DFT results

When the aqueous cleavage of the Si-N bond of SiF3-NHSiF3 (a cluster model of silicon nitride) by acid hydrolysis with H3O⁺ (3 further explicit waters, etchant at 1 mol/L, associative path) is calculated with ωB97M-V/SMD//B3LYP-D4 (remark: this method missed its lab check; probably too high, as the hydronium must stay beside the bond), the Gibbs energy of the fourth transition state relative to the separated reactants (Si-N breaks, 25 °C) is 29.6 kJ/mol and the Gibbs energy of the product complex relative to the separated reactants (25 °C) is 13.7 kJ/mol. When the aqueous cleavage of the Si-N bond of Si(NH2)2(OH)-NHSiH3 (a cluster model of silicon nitride) by water (2 further explicit waters, in pure water, associative path) is calculated with ωB97M-V/C-PCM//B3LYP-D4 (remark: this method missed its lab check), the Gibbs energy of the fourth transition state relative to the separated reactants (Si-N breaks, 25 °C) is 48.9 kJ/mol and the Gibbs energy of the product complex relative to the separated reactants (25 °C) is -27.0 kJ/mol.